According to PBEsol, Hf2 O8 Ti1 V1 in Pmm2, orthorhombic has an E_form of -3.18 eV per atom.
According to vdW-DF-cx, Ge4 S1 Se1 Te2 in Fmm2, orthorhombic has an E_form of -0.21 eV per atom.
At the LDA level, Bi3 Mg4 Rb1 in P4/mmm, tetragonal shows an E_form of -0.39 eV per atom.
According to MACE-MPA-0 (machine-learned potential), copper cadmium germanium sulfide in Ama2, orthorhombic has an E_form of -0.31 eV per atom.
At the RPA@PBEsol level, CrNiAl2 in P4/mmm (remark: doubtful: it includes the strain energy of another functional's geometry) shows an E_form of -0.30 eV per atom.
According to r²SCAN, Nb2 Re1 Te8 W1 in Pmm2, orthorhombic (remark: doubtful: it includes the strain energy of another functional's geometry) has an E_form of -0.25 eV per atom.
At the PBEsol level, C7 Ge1 Pb2 Si6 in R3m, rhombohedral shows an E_form of 0.50 eV per atom.
At the PBEsol level, Fe6PtPdNi2 in P4mm shows an E_form of -0.01 eV per atom.